Within TASK, interstitial oxygen near the interface between Al₂O₃ and Si(001) (0.6 Å into the Si from interface 2, the lower (001) face of Si against Al2O3, bonded to 2 Si at charge 0, bonded to 2 Al at charge -2) (remark: one site in one model; one charge is only metastable; not converged with the cell's size; its depth differs with its charge; the same calculation in HSE06 missed its lab check) is found to have an ε(0/-1) − E_VBM, Si of 1.74 eV and an ε(0/-2) − E_VBM, Si of 1.04 eV.
Within HISS + one-dimensional multiphonon theory with HSE06 coupling, C on O's site in HfO2 (Pca21) (on the O site with 4 Hf neighbours at a mean 2.18 Å, net spin 0 μB at charge +4 and 1 μB at charge +3, in a metastable form at charge +4) (remark: it has rearranged away from the named sites; the repulsion is overstated; depends on where the coupling is taken; such values missed their lab check badly, and real capture can be far faster) is found to have a σp (direct multiphonon, 300 K, q = +3) of 3.1e-22 cm².